First-principles data

an isolated pair of neutral Li and Si atoms, lowest electronic state found, relative to the separate atoms by scalar-relativistic LDA (remark: not checked against measurements) → interatomic potential energy U(r) at r = 0.6 Å 89.27 eV, interatomic potential energy U(r) at r = 0.7 Å 53.66 eV, interatomic potential energy U(r) at r = 0.8 Å 33.72 eV, interatomic potential energy U(r) at r = 0.9 Å 22.19 eV, interatomic potential energy U(r) at r = 1 Å 15.19 eV, interatomic potential energy U(r) at r = 1.1 Å 10.68 eV
isolated neutral Se–W atom pair, lowest electronic state found, relative to the separated-atom limit by scalar-relativistic LDA (remark: not checked against measurements) → interatomic potential energy U(r) at r = 0.35 Å 8603.4 eV, interatomic potential energy U(r) at r = 0.4 Å 5857.5 eV, interatomic potential energy U(r) at r = 0.45 Å 4123.8 eV, interatomic potential energy U(r) at r = 0.5 Å 2960.1 eV, interatomic potential energy U(r) at r = 0.6 Å 1546.4 eV, interatomic potential energy U(r) at r = 0.7 Å 853.5 eV
an isolated pair of neutral Cl and Pt atoms, lowest electronic state found, relative to the separate atoms by scalar-relativistic CCSD(T) (remark: not checked against measurements; lacks spin-orbit coupling, which matters here) → interatomic potential energy U(r) at r = 1 Å 133.4 eV, interatomic potential energy U(r) at r = 1.1 Å 81.94 eV, interatomic potential energy U(r) at r = 1.2 Å 50.33 eV, interatomic potential energy U(r) at r = 1.3 Å 30.39 eV, interatomic potential energy U(r) at r = 1.4 Å 17.57 eV, interatomic potential energy U(r) at r = 1.5 Å 9.298 eV
isolated neutral P–Bi atom pair, lowest electronic state found, relative to the separated-atom limit by scalar-relativistic ωB97M-V (remark: not checked against measurements) → interatomic potential energy U(r) at r = 0.3 Å 7385.3 eV, interatomic potential energy U(r) at r = 0.35 Å 5000.7 eV, interatomic potential energy U(r) at r = 0.4 Å 3495.5 eV, interatomic potential energy U(r) at r = 0.45 Å 2498.1 eV, interatomic potential energy U(r) at r = 0.5 Å 1827.7 eV, interatomic potential energy U(r) at r = 0.6 Å 1044.5 eV
isolated neutral Tc–Pt atom pair, lowest electronic state found, relative to the separated-atom limit by scalar-relativistic MP2 (remark: not checked against measurements; lacks spin-orbit coupling, which matters here) → interatomic potential energy U(r) at r = 1.2 Å 91.64 eV, interatomic potential energy U(r) at r = 1.3 Å 54.88 eV, interatomic potential energy U(r) at r = 1.4 Å 32.06 eV, interatomic potential energy U(r) at r = 1.5 Å 17.90 eV, interatomic potential energy U(r) at r = 1.8 Å 0.932 eV
isolated neutral C–Ir atom pair, lowest electronic state found, relative to the separated-atom limit by scalar-relativistic MP2 (remark: not checked against measurements) → interatomic potential energy U(r) at r = 0.5 Å 703.8 eV, interatomic potential energy U(r) at r = 0.6 Å 391.0 eV, interatomic potential energy U(r) at r = 0.7 Å 219.3 eV
isolated neutral Cl–Rh atom pair, lowest electronic state found, relative to the separated-atom limit by scalar-relativistic LDA (remark: not checked against measurements) → interatomic potential energy U(r) at r = 0.6 Å 786.4 eV, interatomic potential energy U(r) at r = 0.7 Å 474.6 eV, interatomic potential energy U(r) at r = 0.8 Å 284.8 eV, interatomic potential energy U(r) at r = 0.9 Å 168.3 eV, interatomic potential energy U(r) at r = 1 Å 100.8 eV, interatomic potential energy U(r) at r = 1.1 Å 60.69 eV
isolated neutral Al–Ba atom pair, lowest electronic state found, relative to the separated-atom limit by scalar-relativistic Hartree-Fock (remark: not checked against measurements) → interatomic potential energy U(r) at r = 0.25 Å 7667.3 eV, interatomic potential energy U(r) at r = 0.3 Å 5113.2 eV, interatomic potential energy U(r) at r = 0.35 Å 3515.2 eV, interatomic potential energy U(r) at r = 0.4 Å 2472.2 eV, interatomic potential energy U(r) at r = 0.45 Å 1793.8 eV, interatomic potential energy U(r) at r = 0.5 Å 1341.5 eV
isolated neutral Cr–Ru atom pair, lowest electronic state found, relative to the separated-atom limit by scalar-relativistic r2SCAN (remark: not checked against measurements) → interatomic potential energy U(r) at r = 0.25 Å 10762.7 eV, interatomic potential energy U(r) at r = 0.3 Å 7033.5 eV, interatomic potential energy U(r) at r = 0.35 Å 4701.6 eV, interatomic potential energy U(r) at r = 0.4 Å 3279.3 eV, interatomic potential energy U(r) at r = 0.45 Å 2352.0 eV, interatomic potential energy U(r) at r = 0.5 Å 1725.2 eV
isolated neutral Fe–Ag atom pair, lowest electronic state found, relative to the separated-atom limit by scalar-relativistic PBE0 (remark: not checked against measurements) → interatomic potential energy U(r) at r = 0.3 Å 7845.0 eV, interatomic potential energy U(r) at r = 0.35 Å 5272.7 eV, interatomic potential energy U(r) at r = 0.4 Å 3666.4 eV, interatomic potential energy U(r) at r = 0.45 Å 2632.3 eV, interatomic potential energy U(r) at r = 0.5 Å 1939.5 eV, interatomic potential energy U(r) at r = 0.6 Å 1032.4 eV
isolated neutral C–Mg atom pair, lowest electronic state found, relative to the separated-atom limit by scalar-relativistic LDA (remark: not checked against measurements) → interatomic potential energy U(r) at r = 0.7 Å 74.62 eV, interatomic potential energy U(r) at r = 0.8 Å 47.71 eV, interatomic potential energy U(r) at r = 0.9 Å 32.11 eV, interatomic potential energy U(r) at r = 1 Å 22.31 eV, interatomic potential energy U(r) at r = 1.1 Å 15.59 eV, interatomic potential energy U(r) at r = 1.2 Å 10.49 eV
isolated neutral Ni–Ta atom pair, lowest electronic state found, relative to the separated-atom limit by scalar-relativistic r2SCAN (remark: not checked against measurements; lacks spin-orbit coupling, which matters here) → interatomic potential energy U(r) at r = 1.6 Å 2.617 eV, interatomic potential energy U(r) at r = 1.8 Å -1.392 eV, interatomic potential energy U(r) at r = 2 Å -2.643 eV
isolated neutral V–Fe atom pair, lowest electronic state found, relative to the separated-atom limit by scalar-relativistic ωB97M-V (remark: not checked against measurements) → interatomic potential energy U(r) at r = 0.5 Å 1061.9 eV, interatomic potential energy U(r) at r = 0.6 Å 530.9 eV, interatomic potential energy U(r) at r = 0.7 Å 279.0 eV, interatomic potential energy U(r) at r = 0.8 Å 154.3 eV, interatomic potential energy U(r) at r = 0.9 Å 88.00 eV, interatomic potential energy U(r) at r = 1 Å 49.99 eV
homonuclear pair of neutral potassium atoms in isolation, lowest electronic state found, relative to the separated-atom limit by scalar-relativistic r2SCAN (remark: not checked against measurements) → interatomic potential energy U(r) at r = 0.2 Å 7125.1 eV, interatomic potential energy U(r) at r = 0.25 Å 4584.3 eV, interatomic potential energy U(r) at r = 0.3 Å 3086.3 eV, interatomic potential energy U(r) at r = 0.35 Å 2119.7 eV, interatomic potential energy U(r) at r = 0.4 Å 1509.3 eV, interatomic potential energy U(r) at r = 0.45 Å 1112.1 eV
isolated neutral Ca–Re atom pair, lowest electronic state found, relative to the separated-atom limit by scalar-relativistic PBE0 (remark: not checked against measurements) → interatomic potential energy U(r) at r = 0.3 Å 8537.3 eV, interatomic potential energy U(r) at r = 0.35 Å 5705.0 eV, interatomic potential energy U(r) at r = 0.4 Å 3918.6 eV, interatomic potential energy U(r) at r = 0.45 Å 2745.7 eV, interatomic potential energy U(r) at r = 0.5 Å 1972.0 eV, interatomic potential energy U(r) at r = 0.6 Å 1088.6 eV
isolated neutral Br–Cs atom pair, lowest electronic state found, relative to the separated-atom limit by scalar-relativistic MP2 (remark: not checked against measurements) → interatomic potential energy U(r) at r = 1.3 Å 82.00 eV, interatomic potential energy U(r) at r = 1.4 Å 56.97 eV, interatomic potential energy U(r) at r = 1.5 Å 39.76 eV, interatomic potential energy U(r) at r = 1.6 Å 28.14 eV, interatomic potential energy U(r) at r = 1.8 Å 13.34 eV, interatomic potential energy U(r) at r = 2 Å 5.106 eV
an isolated pair of neutral As and Cs atoms, lowest electronic state found, relative to the separate atoms by scalar-relativistic r2SCAN (remark: not checked against measurements) → interatomic potential energy U(r) at r = 2.2 Å 1.437 eV, interatomic potential energy U(r) at r = 2.4 Å 0.424 eV, interatomic potential energy U(r) at r = 2.6 Å -0.536 eV, interatomic potential energy U(r) at r = 2.8 Å -1.038 eV
isolated neutral V–Ba atom pair, lowest electronic state found, relative to the separated-atom limit by scalar-relativistic CCSD(T) (remark: not checked against measurements; less sure, as one determinant describes the pair poorly) → interatomic potential energy U(r) at r = 2.4 Å 0.152 eV
isolated neutral Mo–Pd atom pair, lowest electronic state found, relative to the separated-atom limit by scalar-relativistic PBE0 (remark: not checked against measurements) → interatomic potential energy U(r) at r = 0.3 Å 11321.2 eV, interatomic potential energy U(r) at r = 0.35 Å 7779.9 eV, interatomic potential energy U(r) at r = 0.4 Å 5385.2 eV, interatomic potential energy U(r) at r = 0.45 Å 3805.2 eV, interatomic potential energy U(r) at r = 0.5 Å 2781.2 eV, interatomic potential energy U(r) at r = 0.6 Å 1588.5 eV
isolated neutral Tc–Pd atom pair, lowest electronic state found, relative to the separated-atom limit by scalar-relativistic CCSD(T) (remark: not checked against measurements) → interatomic potential energy U(r) at r = 0.4 Å 5478.8 eV, interatomic potential energy U(r) at r = 0.45 Å 3881.8 eV, interatomic potential energy U(r) at r = 0.5 Å 2845.8 eV, interatomic potential energy U(r) at r = 0.6 Å 1627.4 eV, interatomic potential energy U(r) at r = 0.7 Å 953.8 eV, interatomic potential energy U(r) at r = 0.8 Å 551.7 eV
isolated neutral H–As atom pair, lowest electronic state found, relative to the separated-atom limit by scalar-relativistic MP2 (remark: not checked against measurements) → interatomic potential energy U(r) at r = 0.25 Å 430.8 eV, interatomic potential energy U(r) at r = 0.3 Å 280.9 eV, interatomic potential energy U(r) at r = 0.35 Å 192.9 eV, interatomic potential energy U(r) at r = 0.4 Å 138.3 eV, interatomic potential energy U(r) at r = 0.45 Å 102.5 eV, interatomic potential energy U(r) at r = 0.5 Å 77.70 eV
isolated neutral Fe–Pb atom pair, lowest electronic state found, relative to the separated-atom limit by scalar-relativistic Hartree-Fock (remark: not checked against measurements) → interatomic potential energy U(r) at r = 0.35 Å 7649.4 eV, interatomic potential energy U(r) at r = 0.4 Å 5223.0 eV, interatomic potential energy U(r) at r = 0.45 Å 3695.8 eV, interatomic potential energy U(r) at r = 0.5 Å 2678.9 eV, interatomic potential energy U(r) at r = 0.6 Å 1442.6 eV, interatomic potential energy U(r) at r = 0.7 Å 809.2 eV
an isolated pair of neutral Ne and Hf atoms, lowest electronic state found, relative to the separate atoms by scalar-relativistic r2SCAN (remark: not checked against measurements; lacks spin-orbit coupling, which matters here) → interatomic potential energy U(r) at r = 0.8 Å 190.7 eV, interatomic potential energy U(r) at r = 0.9 Å 117.9 eV, interatomic potential energy U(r) at r = 1 Å 75.31 eV, interatomic potential energy U(r) at r = 1.1 Å 48.71 eV, interatomic potential energy U(r) at r = 1.2 Å 31.47 eV, interatomic potential energy U(r) at r = 1.3 Å 20.25 eV
isolated neutral Be–Sb atom pair, lowest electronic state found, relative to the separated-atom limit by scalar-relativistic ωB97M-V (remark: not checked against measurements) → interatomic potential energy U(r) at r = 1.5 Å 6.303 eV, interatomic potential energy U(r) at r = 1.6 Å 3.736 eV, interatomic potential energy U(r) at r = 1.8 Å 0.788 eV, interatomic potential energy U(r) at r = 2 Å -0.367 eV, interatomic potential energy U(r) at r = 2.2 Å -0.677 eV
isolated neutral Al–Mn atom pair, lowest electronic state found, relative to the separated-atom limit by scalar-relativistic CCSD(T) (remark: not checked against measurements) → interatomic potential energy U(r) at r = 0.15 Å 11079.1 eV, interatomic potential energy U(r) at r = 0.2 Å 6324.4 eV, interatomic potential energy U(r) at r = 0.25 Å 4014.2 eV, interatomic potential energy U(r) at r = 0.3 Å 2704.5 eV, interatomic potential energy U(r) at r = 0.35 Å 1826.0 eV, interatomic potential energy U(r) at r = 0.4 Å 1267.9 eV
homonuclear pair of neutral thallium atoms in isolation, lowest electronic state found, relative to the separated-atom limit by scalar-relativistic Hartree-Fock (remark: not checked against measurements) → interatomic potential energy U(r) at r = 1 Å 422.0 eV, interatomic potential energy U(r) at r = 1.1 Å 274.2 eV
an isolated pair of neutral F and Pt atoms, lowest electronic state found, relative to the separate atoms by scalar-relativistic ωB97M-V (remark: not checked against measurements) → interatomic potential energy U(r) at r = 0.6 Å 566.2 eV, interatomic potential energy U(r) at r = 0.7 Å 318.1 eV
isolated neutral Li–Pt atom pair, lowest electronic state found, relative to the separated-atom limit by scalar-relativistic ωB97M-V (remark: not checked against measurements) → interatomic potential energy U(r) at r = 0.4 Å 728.9 eV, interatomic potential energy U(r) at r = 0.45 Å 521.1 eV, interatomic potential energy U(r) at r = 0.5 Å 379.6 eV, interatomic potential energy U(r) at r = 0.6 Å 211.9 eV
isolated neutral Ne–Xe atom pair, lowest electronic state found, relative to the separated-atom limit by scalar-relativistic MP2 (remark: the same calculation in r2SCAN missed its lab check on noble gases' repulsion below 80 eV) → interatomic potential energy U(r) at r = 3.25 Å 0.019 eV
isolated neutral Mo–Cs atom pair, lowest electronic state found, relative to the separated-atom limit by scalar-relativistic LDA (remark: not checked against measurements) → interatomic potential energy U(r) at r = 2.4 Å 0.107 eV, interatomic potential energy U(r) at r = 2.6 Å -0.428 eV, interatomic potential energy U(r) at r = 2.8 Å -0.753 eV, interatomic potential energy U(r) at r = 3 Å -0.971 eV
an isolated pair of neutral O and Fe atoms, lowest electronic state found, relative to the separate atoms by scalar-relativistic LDA (remark: not checked against measurements) → interatomic potential energy U(r) at r = 0.9 Å 31.32 eV, interatomic potential energy U(r) at r = 1 Å 15.24 eV, interatomic potential energy U(r) at r = 1.1 Å 5.521 eV, interatomic potential energy U(r) at r = 1.2 Å -0.148 eV, interatomic potential energy U(r) at r = 1.3 Å -3.833 eV, interatomic potential energy U(r) at r = 1.4 Å -5.764 eV
isolated neutral Se–Br atom pair, lowest electronic state found, relative to the separated-atom limit by scalar-relativistic ωB97M-V (remark: not checked against measurements) → interatomic potential energy U(r) at r = 1.3 Å 40.48 eV, interatomic potential energy U(r) at r = 1.4 Å 25.44 eV, interatomic potential energy U(r) at r = 1.5 Å 15.32 eV, interatomic potential energy U(r) at r = 1.6 Å 8.583 eV, interatomic potential energy U(r) at r = 1.8 Å 1.314 eV, interatomic potential energy U(r) at r = 2 Å -1.522 eV